r²SCAN predicts that interstitial Cu at the Σ3 (111)[1-10] symmetric tilt grain boundary in rock-salt TiN (preferred segregation site, areal solute density 1/0.70 nm⁻²) has a d_min(Cu-N) at the Cu solute of 1.91 Å, a d_min(Cu-Ti) at the Cu solute of 2.20 Å, a Bader charge on the Cu solute atom of 0.48 e and a Voronoi volume of the Cu solute of 7.5 Å3.